Within PBEsol, the (010) face of monoclinic Al₆NbTi (C2/m) (film thickness 3.8 Å) is found to have a work function of 4.26 eV.
The (110) face of cubic AgCuLaY (F4̄3m) (film thickness 12.7 Å) was studied in HSE06, where its work function equals 2.96 eV.
The (101̄0) face of trigonal Ga₂MnNi₃ (P3̄m1) (film thickness 7.0 Å) was studied in LDA, where its work function equals 4.85 eV.
The (110) face of tetragonal Al₃Co₂Fe (P4/mmm) (film thickness 4.0 Å) was studied in HSE06 (remark: doubtful), where its work function equals 4.26 eV.
Within rMS-RPBEl, the (110) face of tetragonal MgTi₂Zr₃ (P4/mmm) (film thickness 8.5 Å) is found to have a work function of 3.56 eV.
The (101) face of tetragonal Ni₂RhZn₃ (P4/mmm) (film thickness 8.3 Å) was studied in HSE06, where its work function equals 4.20 eV.
Within PBEsol, the (110) face of tetragonal Cu₄PdZn₅ (P4/mmm) (film thickness 6.3 Å) (remark: doubtful: the cells may differ in a second way, such as a distortion that only some of them made, so their differences needn't come from the stated change) is found to have a work function of 4.75 eV.
Within r2SCAN, a thin film exposing the (110) face of RhZn (t ≈ 10 Å, outermost Rh atoms replaced with Ag) is found to have a work function of 4.69 eV.